First-principles data

Task: estimate the r²SCAN result for a neutral Sb-on-Sc antisite (12-fold site) in Sc6WSb2 (P31m) (27-atom cell, from the pure elements).
Answer: formation energy 0.73 eV

Q: What does SCAN+rVV10 give for neutral H in an interstitial position (H(i)) in LuKO2 (P6_3/mmc) (32-atom cell, from the pure elements) (remark: doubtful: it includes the strain energy of another functional's geometry)?
A: The formation energy is 3.11 eV.